- inverse Heusler Fe2CoAl, (110) face, 9.9 Å film: HSE06 density of states within about 0.2 eV of the Fermi level 0.275 states/eV per atom, spin polarisation near the Fermi level 6.61 %, largest spin moment on one atom 3.110 μB
- trigonal RuTlTeO6 (P312), (11-20) face, 5.3 Å film: GGA-PBEsol density of states within about 0.2 eV of the Fermi level 0.344 states/eV per atom, largest spin moment on one atom 0.000 μB
- monoclinic TiAl5 (C2/m), (010) face, 8.5 Å film: HSE06 density of states within about 0.2 eV of the Fermi level 0.361 states/eV per atom
- MgCo3Al2, (110)-cut slab, about 8 Å thick, with Ga for the outermost Al: HSE06 density of states within about 0.2 eV of the Fermi level 0.181 states/eV per atom, spin polarisation near the Fermi level 24.49 %, largest spin moment on one atom 1.907 μB
- tetragonal BaIrPdIn2 (P4/nmm), (100) face, 9.3 Å film: LDA density of states within about 0.2 eV of the Fermi level 0.568 states/eV per atom
- monoclinic MgCoZn12 (C2/m), (100) face, 10.4 Å film: HSE06 density of states within about 0.2 eV of the Fermi level 0.229 states/eV per atom
- inverse Heusler Fe2NiGa, (110) face, 8.0 Å film: HSE06 density of states within about 0.2 eV of the Fermi level 0.319 states/eV per atom, spin polarisation near the Fermi level -11.67 %, largest spin moment on one atom 3.261 μB
- U2Fe2Sn (P4/mbm): LDA density of states within about 0.2 eV of the Fermi level 0.906 states/eV per atom
- Pt2Al3, (11-20)-cut slab, about 8 Å thick, with Ga for the outermost Al: r²SCAN density of states within about 0.2 eV of the Fermi level 0.265 states/eV per atom
- Ba5Mg (C2/m): mBEEF density of states within about 0.2 eV of the Fermi level 1.388 states/eV per atom
- rhombohedral Sc4RhCu2Ga (R-3m), (10-10) face, 4.0 Å film: HSE06 density of states within about 0.2 eV of the Fermi level 0.707 states/eV per atom
- NaCl-type GaP, (001) face, 12.7 Å film: rSCAN density of states within about 0.2 eV of the Fermi level 0.552 states/eV per atom
- ScMnSi (P4/nmm): r²SCAN density of states within about 0.2 eV of the Fermi level 0.436 states/eV per atom, spin polarisation near the Fermi level 1.02 %, largest spin moment on one atom 2.407 μB
- trigonal Ti3TaGa2C2 (P3m1), (11-20) face, 7.6 Å film: HSE06 density of states within about 0.2 eV of the Fermi level 0.353 states/eV per atom
- Pt3Zn2, (0001)-cut slab, about 11 Å thick ({111} on the underlying cubic axes), with Ni for the outermost Pt: HSE06 density of states within about 0.2 eV of the Fermi level 0.448 states/eV per atom
- hexagonal AuCu5 (P-62m), (10-10) face, 3.9 Å film: GGA-PBEsol (remark: doubtful) density of states within about 0.2 eV of the Fermi level 0.334 states/eV per atom